Computed values

When an O atom (neighbours Ga at 1.82 Å (which has 3 O), Ga at 1.89 Å (4 O), In at 2.22 Å (5 O); 2.98 Å from the defect) at an O vacancy (charge +2; the missing O was bonded to 1 Ga and 2 Zn; nearest metals Ga at 2.5 Å, Zn at 2.8 Å, Zn at 2.9 Å, In at 3.0 Å and Ga at 3.7 Å) in amorphous InGaZnO4 of low density (4.75 g/cm³) (1 eV broadening, energy scale calibrated to ZnO's measured peak) is calculated with r2SCAN with half a core hole (remark: not checked against measurements; a learned potential made the glass), the peak cross-section of the O K-edge absorption (1st of 5 peaks) is 1.00 Mb, the peak cross-section of the O K-edge absorption (2nd of 5 peaks) is 0.85 Mb, the peak cross-section of the O K-edge absorption (3rd of 5 peaks) is 0.83 Mb, the peak cross-section of the O K-edge absorption (4th of 5 peaks) is 0.90 Mb and the peak cross-section of the O K-edge absorption (5th of 5 peaks) is 0.56 Mb.
When the reaction Si-CH3 + H2 → Si-H + CH4 of one molecule with one Si-CH3 bond in low-k organosilicate glass (SiCOH) with a 2:3 CH3:Si ratio (Si₂₇C₁₈O₄₅H₅₄ supercell) (scissile bond of 1.84 Å chosen to give a low-energy product, attacked Si center bearing 3 O and 1 C, departing C bearing 3 H and 1 Si, angled 107°, 112° and 113° from that bond) is calculated with transition-state theory on r2SCAN+rVV10 (remark: not checked against measurements; the glass is a bond-switching model; other bonds change too; no tunnelling or back reaction), the log10 of the prefactor in s⁻¹ (including the zero-point term, 900 °C) is 10.2.
We ran scalar-relativistic r2SCAN on an isolated pair of neutral Ru and Pd atoms (lowest electronic state found, spin-unrestricted) and found that its expectation value of S² (0.8 Å apart) is 2.05, its expectation value of S² (0.9 Å apart) is 2.04, its expectation value of S² (1 Å apart) is 2.03, its expectation value of S² (1.1 Å apart) is 2.01, its expectation value of S² (1.2 Å apart) is 2.01 and its expectation value of S² (1.3 Å apart) is 2.01.
When the transition state of the gas-phase ligand exchange Ru(Me-amd)2(CO)2 + SiH2Cl2 → Ru(Me-amd)Cl(CO)2 + SiH2ClN(C(CH3)(NCH3))(CH3) (singlet path; Me-amd: N,N'-dimethylacetamidinate) is calculated with ωB97X-D3(BJ), the Ru-N distance (breaking bond) is 2.10 Å, the Ru-N Mayer bond order (breaking bond) is 0.58, the Si-Cl distance (breaking bond) is 2.32 Å, the Si-Cl Mayer bond order (breaking bond) is 0.72, the Ru-Cl distance (forming bond) is 3.12 Å and the Ru-Cl Mayer bond order (forming bond) is 0.21.
When the antiphase boundary on (110) in AlSb (F-43m) (with 10×10²⁰ free holes per cm³) is calculated with r2SCAN meta-GGA, the expansion normal to the fault is 0.031 Å.
We ran DD-PBE0 on HSE06 geometries on the Ge_Si–Ge_Si complex in alpha-quartz silica (charge -1, spin 1/2, about C1 symmetry, nucleus: Ge with 4 O at 1.72 to 1.75 Å, part of the defect, 2.87 Å from the atom with the most spin) (remark: this charge is never the stable one; the isotropic part lacks core polarization) and found that its isotropic ⁷³Ge hyperfine coupling a is 8.84 MHz and its axial ⁷³Ge hyperfine coupling b (A∥ = a + 2b) is 0.48 MHz.
We ran ωB97M-V//r2SCAN+rVV10 on the reaction NH3(g) → NH2* + H* (dissociative adsorption; NH2 goes to the Al atom and H to the N atom) at two bonded surface atoms (bare Al and bare N) on bare AlN(112̄0) surface (surface cell area 1.07 nm²) (remark: r2SCAN+rVV10 missed its lab check on barriers) and found that its activation barrier (from the adsorbed state) is 1.40 eV, its transition-state energy (relative to the separated reactants) is -0.54 eV and its reverse barrier is 1.06 eV.
When the aqueous half-reaction [SnF(H2O)5]³⁺ + 2 e⁻ ⇌ [SnF(H2O)3]⁺ + 2 H2O is calculated with LC-ωPBE-D3(BJ)/SMD//B3LYP-D4 with no outer waters and a literature proton hydration energy (remark: the same calculation in ωB97M-V/SMD missed its lab check; the method's mean absolute error on like measurements is 0.44 V), the standard reduction potential vs SHE is 0.92 V.
When the reaction CF₂Cl₂(g) + e⁻ → CFCl₂(g) + F⁻(g) is calculated with B2GP-PLYP-D3(BJ)//ωB97X-D3(BJ) (remark: not checked against measurements), the thermochemical threshold energy at 0 K is 1.42 eV.
When gaseous HfMeF (name: fluoro(methyl)hafnium) is calculated with PBE0-D3(BJ)//ωB97X-D3(BJ) (remark: not checked against measurements), the anion vertical detachment energy is 0.72 eV.
When the V_O–V_Al complex in theta-alumina (charge +1, spin 1, on the Al site with 4 O at a mean 1.77 Å and the O site with 3 Al at a mean 1.83 Å, about C1 symmetry, nucleus: O with 3 Al at 1.79 to 1.93 Å, 3.07 Å from the atom with the most spin) is calculated with HSE06 hybrid DFT, the net p spin on the atom (in its PAW sphere) is 0.420 electrons.
When (001)-oriented polar orthorhombic Hf₀.₅Zr₀.₅O₂ (space group Pca2_1) between short-circuited titanium-terminated TiN(111) electrodes (8 cation planes thick, ordered alloy, rock-salt TiN strained to fit the film, abrupt single-domain model, polarization counted from cubic fluorite, with 1/2 N added for each outermost cation at its top interface, at the bottom electrode) is calculated with PBEsol with a finer k-mesh on r2SCAN+rVV10 geometries (remark: the same calculation in r2SCAN+rVV10 missed its lab check; a band edge is near the Fermi level in r2SCAN+rVV10, so carriers may spill into the film; includes any change in the interface's bonding), the change in the electron barrier on polarization switching (pointing away from the electrode minus toward it) is 0.28 eV.